{"compound": "tetragonal InBa₂O₃Br", "space_group": "P4/nmm, no. 129", "method": "DFT-PBEsol", "energy of formation [eV/atom]": -2.3}
{"compound": "orthorhombic Sr₃SSe₂", "space_group": "Immm, no. 71", "method": "DFT-PBEsol", "bulk modulus [GPa]": 48}
{"compound": "tetragonal Pb₃SSeTe", "space_group": "I4mm, no. 107", "method": "r2SCAN+SOC", "volume [Å³/atom]": 31}
{"compound": "tetragonal ordered Ta₁.₇₅Nb₀.₂₅Mo", "space_group": "I4/mmm, no. 139", "method": "SevenNet-l3i5 (machine-learned potential)", "volume [Å³/atom]": 17}
{"compound": "orthorhombic ordered Ta₀.₅Nb₁.₅Mn", "space_group": "Fmm2, no. 42", "method": "DFT-HSE06", "energy of formation [eV/atom]": 0.4}
{"compound": "Cs2HgPbS4", "space_group": "C2", "method": "DFT-PBEsol", "remark": "doubtful: two programs disagree under PBEsol", "hole mass (harmonic mean over directions) [m_e]": 1.551}
{"compound": "Sn4Te3S2Se3", "space_group": "Cm", "method": "rVV10", "energy of formation [eV/atom]": -0.2}
{"compound": "fluorite-type cobalt disilicide", "space_group": "Fm3̄m, no. 225", "method": "DFT-PBEsol", "electron-phonon coupling constant λ": 0.380, "electrons' mean free path at 300 K [nm]": 10.81}
{"compound": "tetragonal titanium orthosilicate", "space_group": "I4̄m2, no. 119", "method": "MACE-MPA-0 (machine-learned potential)", "volume [Å³/atom]": 10}
{"compound": "trigonal ordered Ba₀.₅Sr₀.₅PdP", "space_group": "P3̄m1, no. 164", "method": "DFT-HSE06", "volume [Å³/atom]": 23}
{"compound": "cubic Ga₄Mn", "space_group": "Im3̄m, no. 229", "system": "at 4 GPa", "method": "LDA+SOC", "net moment [μB/atom]": 0.0}
{"compound": "trigonal ordered Ga₀.₂₅Al₀.₇₅As₀.₂₅Sb₀.₇₅", "space_group": "P3m1, no. 156", "method": "PET-OMAD-S (machine-learned potential)", "lowest optical phonon at the zone centre (negative if imaginary) [cm⁻¹]": 41.78}